Computed values

Formula  Symmetry  Theory  Magnetic moment [μ_B/atom]
tetragonal Al6 Au2 Co5  I4/mmm  r2SCAN  0.08
monoclinic F1 O39 Pb8 Rh1 Ti15  Cm  r2SCANh  0.00
Pt8Ag14F  P2/m  PBEsol  0.00
cubic Ga1 Pd2 Ta1  Fm-3m  r2SCAN  0.00
trigonal Bi1 Cr1 O7 Sc1  P-3  r2SCAN+rVV10  0.00
orthorhombic B1 Nb1 Ni1  Cmcm  r2SCAN  0.00
hexagonal Ga1 N3 Sr3  P6_3/m  r2SCAN  0.00
tetragonal H2 Zn1  I-42d  r2SCAN  0.00